Formula & Space group & Method & Limiting solar efficiency of a film 100 nm thick [%] & Birefringence at 589 nm & Refractive index at 589 nm & Calculated height of the onset of absorption above the band gap [eV] \\
\hline
cubic CsSnBr3 & Pm-3m & an independent-particle absorption spectrum (r2SCAN+rVV10, shifted to HSE06's gap) & 15.1 & 0.000 & 2.70 & 0.04 \\